Simulation summary

We ran r²SCAN on AlP (P-6m2, hexagonal) and found that its electronic DOS in a window of about ±0.2 eV centered on the Fermi energy is 0.273 states/eV per atom, its average vF is 12.33 10⁵ m/s and its energy difference ΔE with respect to the wurtzite phase is 606.4 meV/atom.
When Zr2PbO3 (P-6m2, hexagonal) is calculated with LDA, the average volume per atom is 13.9 A^3/atom.